Rb3TcO4 (I-42m) was studied in GGA-PBEsol (remark: doubtful), where its directionally averaged hole effective mass (harmonic mean) equals 4.985 mₑ.
The (110) surface of MgCu5 (#12) (10.0 Å thick) was studied in GGA-PBEsol, where its vacuum work function equals 4.5 eV.
Within HSE, the (11-20) surface of ScS (#194) (9.0 Å thick) is found to have a vacuum work function of 2.7 eV.
Within HSE, the neutral point defect Ge_Sn in SnSi3C2Ge2 (#42) (vs. pure elements, 32 atoms/cell) (remark: doubtful: it includes the strain energy of another functional's geometry) is found to have a formation enthalpy of -0.3 eV.